DFT results

Li₂Tl (Cmcm) (after r2SCAN structural relaxation, unit cell with a < c < b) was studied in r²SCAN + SOC + Boltzmann transport with a constant mean free path (remark: not checked against measurements), where its transverse orbital magnetoresistance Δρ/ρ (averaged over three axes, with field times mean free path at 100 T nm) equals 1.2 %, its transverse orbital magnetoresistance Δρ/ρ (averaged over three axes, with field times mean free path at 1000 T nm) equals 31 %, its longitudinal orbital magnetoresistance Δρ/ρ (averaged over three axes, with field times mean free path at 100 T nm) equals 0.36 % and its longitudinal orbital magnetoresistance Δρ/ρ (averaged over three axes, with field times mean free path at 1000 T nm) equals 13 %.

Within PBEsol + Boltzmann transport with a constant mean free path, Pd₁₃Tl₉ (P-3m1) (r²SCAN geometry) (remark: not checked against measurements) is found to have a transverse orbital magnetoresistance Δρ/ρ (averaged over three axes, with field times mean free path at 100 T nm) of 6.7 %, a transverse orbital magnetoresistance Δρ/ρ (averaged over three axes, with field times mean free path at 1000 T nm) of 95 %, a longitudinal orbital magnetoresistance Δρ/ρ (averaged over three axes, with field times mean free path at 100 T nm) of 3.6 % and a longitudinal orbital magnetoresistance Δρ/ρ (averaged over three axes, with field times mean free path at 1000 T nm) of 37 %.

Within r²SCAN + Boltzmann transport with a constant mean free path, Y₄C₅ (Pbam) (r2SCAN-relaxed structure, c < a < b) (remark: not checked against measurements) is found to have a transverse orbital magnetoresistance Δρ/ρ (averaged over three axes, with field times mean free path at 100 T nm) of 1.1 %, a transverse orbital magnetoresistance Δρ/ρ (averaged over three axes, with field times mean free path at 1000 T nm) of 28 %, a longitudinal orbital magnetoresistance Δρ/ρ (averaged over three axes, with field times mean free path at 100 T nm) of 0.58 % and a longitudinal orbital magnetoresistance Δρ/ρ (averaged over three axes, with field times mean free path at 1000 T nm) of 14 %.

Within PBEsol + Boltzmann transport with a constant mean free path, YAu2 (I4/mmm) (r2SCAN structure) (remark: not checked against measurements) is found to have a transverse orbital magnetoresistance Δρ/ρ (averaged over three axes, with field times mean free path at 100 T nm) of 0.48 %, a transverse orbital magnetoresistance Δρ/ρ (averaged over three axes, with field times mean free path at 1000 T nm) of 21 %, a longitudinal orbital magnetoresistance Δρ/ρ (averaged over three axes, with field times mean free path at 100 T nm) of 0.27 % and a longitudinal orbital magnetoresistance Δρ/ρ (averaged over three axes, with field times mean free path at 1000 T nm) of 13 %.

Mg5Hg3 (P63/mcm) (r2SCAN structure) was studied in r²SCAN + Boltzmann transport with a constant mean free path (remark: not checked against measurements), where its transverse orbital magnetoresistance Δρ/ρ (averaged over three axes, with field times mean free path at 100 T nm) equals 6.1 %, its transverse orbital magnetoresistance Δρ/ρ (averaged over three axes, with field times mean free path at 1000 T nm) equals 98 %, its longitudinal orbital magnetoresistance Δρ/ρ (averaged over three axes, with field times mean free path at 100 T nm) equals 3.2 % and its longitudinal orbital magnetoresistance Δρ/ρ (averaged over three axes, with field times mean free path at 1000 T nm) equals 33 %.

AuBe₅ (F-43m) (r²SCAN geometry) was studied in r²SCAN + SOC + Boltzmann transport with a constant mean free path (remark: not checked against measurements), where its transverse orbital magnetoresistance Δρ/ρ (averaged over three axes, with field times mean free path at 100 T nm) equals 0.27 %, its transverse orbital magnetoresistance Δρ/ρ (averaged over three axes, with field times mean free path at 1000 T nm) equals 17 %, its longitudinal orbital magnetoresistance Δρ/ρ (averaged over three axes, with field times mean free path at 100 T nm) equals 0.20 % and its longitudinal orbital magnetoresistance Δρ/ρ (averaged over three axes, with field times mean free path at 1000 T nm) equals 8.0 %.

Within r²SCAN + Boltzmann transport with a constant mean free path, Li₂LaTa₂O₇ (I4/mmm) (r²SCAN geometry) (remark: not checked against measurements) is found to have a transverse orbital magnetoresistance Δρ/ρ (averaged over three axes, with field times mean free path at 100 T nm) of 0.48 %, a transverse orbital magnetoresistance Δρ/ρ (averaged over three axes, with field times mean free path at 1000 T nm) of 24 %, a longitudinal orbital magnetoresistance Δρ/ρ (averaged over three axes, with field times mean free path at 100 T nm) of 0.56 % and a longitudinal orbital magnetoresistance Δρ/ρ (averaged over three axes, with field times mean free path at 1000 T nm) of 14 %.

LaIr₅ (P6/mmm) (r²SCAN geometry) was studied in LAK + Boltzmann transport with a constant mean free path (remark: not checked against measurements), where its transverse orbital magnetoresistance Δρ/ρ (averaged over three axes, with field times mean free path at 100 T nm) equals 3.1 %, its transverse orbital magnetoresistance Δρ/ρ (averaged over three axes, with field times mean free path at 1000 T nm) equals 69 %, its longitudinal orbital magnetoresistance Δρ/ρ (averaged over three axes, with field times mean free path at 100 T nm) equals 1.5 % and its longitudinal orbital magnetoresistance Δρ/ρ (averaged over three axes, with field times mean free path at 1000 T nm) equals 22 %.